Computed values

Sr₂CuO₃ [Immm, no. 71], -1.2% (001) biaxial strain / DFT (PBEsol) / lowest optical phonon at the zone centre (negative if imaginary) 119.7 cm⁻¹
Mg₂CdZn₂Te₅ [R3m, no. 160] / DFT (LDA) / volume 30.8 Å³ per atom
InGa2Al2N5 [I-4m2] / DFT (r2SCAN) / formation energy -0.88 eV per atom
Hg₃ZnTe₄ [Pm, no. 6], -3.6% strain applied along the [100] axis / DFT (PBEsol) / lowest optical phonon at the zone centre (negative if imaginary) 13.25 cm⁻¹
FeSi₂ [Fm3̄m, no. 225], +1% (111) biaxial strain / DFT (PBEsol) / lowest optical phonon at the zone centre (negative if imaginary) 304.3 cm⁻¹
Cs2SrF4 [I4/mmm], +0.5% biaxial strain in the (001) plane / DFT (PBEsol) / computed smallest direct gap 5.744 eV
LaYO2 [R-3m], at 3 GPa / hybrid DFT (HSE06) / computed band gap 0.00 eV
Ag₄Al₃ [Immm, no. 71], +2% (001) biaxial strain / hybrid DFT (HSE06) / density of states within about 0.2 eV of the Fermi level 0.243 states/eV per atom / energy relative to the unstrained cell 4.887 meV/atom / mean in-plane stress, positive in tension 2.332 GPa
Ti2VCN2 [I4/mmm] / DFT (PBEsol) (remark: without LO-TO splitting) / highest zone-center phonon 695 cm⁻¹
MnRhTe [F4̄3m, no. 216] / PBEsol+DMFT / largest lasting moment of a d shell in the paramagnet 3.892 μB / largest instantaneous moment of a d shell 3.992 μB
MgHg₂Zn₄O₇ [R3m, no. 160] / DFT (LDA) (remark: doubtful: it includes the strain energy of another functional's geometry) / formation energy -1.39 eV per atom
Nb₅Pd [Cmmm, no. 65], -2% (010) biaxial strain / DFT (r2SCAN) (remark: without LO-TO splitting) / highest zone-center phonon 254 cm⁻¹